Calculated properties

DD-r2SCAN gives the titanium–boron complex (Ti$_{Mg}$–B$_{Mg}$) in periclase (magnesium oxide) (ground-state configuration in each charge state) (remark: not checked against measurements) a transition level above valence band (+3/+2) of 3.80 eV, a pressure coefficient of the transition level's height above the valence band (+3/+2) of -5 meV/GPa and a pressure coefficient of the transition level's depth below the conduction band (+3/+2) of 69 meV/GPa.

HSE06 gives Mn on Ga's site in zinc-blende GaP [F-43m] (remark: may be too deep; less sure for a partly filled d or f shell; this method missed its lab check) a transition level above valence band (0/-1) of 0.37 eV and a transition level below conduction band (0/-1) of 1.89 eV. In the lab, GaP (F-43m) shows a defect level above the valence band of 388 meV (for Mn, acceptor) and a defect level above the valence band of 400 meV (for Mn, acceptor, Mn3+ (d4)).

HSE06 gives a ruthenium interstitial defect (Ru$_{i}$) in B-niobium pentoxide (remark: a lower state may be missing; less sure for a partly filled d or f shell; a charge may not be stable; an unsure finite-size correction; the carriers may be the host's own; the host's gap is unsure; this method missed its lab check) a transition level above valence band (+6/+5) of 0.19 eV.

r2SCAN predicts that the zinc–magnesium complex (Zn$_{Al}$–Mg$_{Al}$) in wurtzite aluminum nitride [P6$_3$mc, No. 186] (ground-state configuration in each charge state) (remark: not checked against measurements) has a transition level above valence band (0/-1) of 0.35 eV, a pressure coefficient of the transition level's height above the valence band (0/-1) of 1 meV/GPa and a pressure coefficient of the transition level's depth below the conduction band (0/-1) of 41 meV/GPa.

r2SCAN with HSE06 band edges + a polaron self-interaction correction gives zinc-site gold (Au$_{Zn}$) in ordered Mg$_{0.125}$Zn$_{0.875}$Se [F$\bar{4}$3m, No. 216] (ordered compound, not a random alloy, Wyckoff site 4b, 4 × Se at d$_{avg}$ = 2.47 Å) (remark: spin-orbit coupling matters here, and is left out; less sure for a partly filled d or f shell; may be too deep; the host's gap may be too narrow; this method missed its lab check) a transition level above valence band (0/-1) of 1.09 eV and a transition level below conduction band (0/-1) of 1.40 eV.

DD-RSH-CAM gives Rh on Al's site in rhombohedral LaAlO3 [R-3c] (remark: less sure for a partly filled d or f shell; r2SCAN misplaces the host's 4f levels; a charge may not be stable; the host's gap may be too wide) a transition level above valence band (-1/-2) of 6.16 eV and a transition level below conduction band (-1/-2) of 0.25 eV.

DD-RSH-CAM gives oxygen-site carbon (C$_{O}$) in ordered Mg$_{0.5}$Zn$_{0.5}$O [Pmc2$_1$, No. 26] (ordered alloy, substitution at a 2a site surrounded by 2 magnesium and 2 zinc atoms, on average 1.98 Å away) (remark: a charge may not be stable; the host's gap may be too wide) a transition level above valence band (+4/+3) of 2.96 eV, a transition level below conduction band (+4/+3) of 2.77 eV, a transition level above valence band (+3/+2) of 3.17 eV and a transition level below conduction band (+3/+2) of 2.56 eV.

HSE06 gives germanium-site iridium (Ir$_{Ge}$) in argutite (germanium dioxide) (spin magnetic moments of 2 and 1 μB in charge states +1 and 0, respectively) a transition level above valence band (+1/0) of 1.45 eV and a transition level below conduction band (+1/0) of 2.33 eV.

HISS predicts that the hydrogen–phosphorus complex (H$_{i}$–P$_{Si}$) in α-quartz silica (M$_{tot}$ = 1 μ_B at q = +1, M$_{tot}$ = 0 μ_B at q = 0, metastable state at q = +1) (remark: one charge is never the lowest (negative U); this method missed its lab check) has a transition level above valence band (+1/0) of 3.30 eV and a transition level below conduction band (+1/0) of 5.67 eV.

HSE06 gives the lanthanum–carbon complex (La$_{Hf}$–C$_{O}$) in m-hafnium oxide (O site with Hf coordination number 3 and average bond distance 2.08 Å, supercell moment 1 μB for charge +2, 2 μB for charge +1, metastable atomic arrangement for charge +2) (remark: it has rearranged away from the named sites; one charge is never the lowest (negative U)) a transition level above valence band (+2/+1) of 2.36 eV and a transition level below conduction band (+2/+1) of 3.36 eV.

HSEsol gives the silicon–copper complex (Si$_{Zn}$–Cu$_{Zn}$) in zincite (zinc oxide) (ground-state configuration in each charge state) (remark: not checked against measurements) a transition level above valence band (+2/+1) of 1.75 eV, a pressure coefficient of the transition level's height above the valence band (+2/+1) of -7 meV/GPa and a pressure coefficient of the transition level's depth below the conduction band (+2/+1) of 21 meV/GPa.

r2SCAN predicts that the fluorine–platinum complex (F$_{i}$–Pt$_{Si}$) in diamond cubic silicon (M$_{tot}$ = 1 μ_B at q = 0, M$_{tot}$ = 0 μ_B at q = -1, metastable state at q = -1) (remark: one charge would lose its carrier to a band; this method missed its lab check) has a transition level above valence band (0/-1) of 0.78 eV and a transition level below conduction band (0/-1) of -0.01 eV.